BLYP predicts that the lanthanum oxide La₂O in P4/mmm, no. 123 has a near-Fermi-level density of states (DOS, window half-width ≈ 0.2 eV) of 0.985 states/eV per atom and a mean carrier speed at the Fermi energy of 4.006 10⁵ m/s.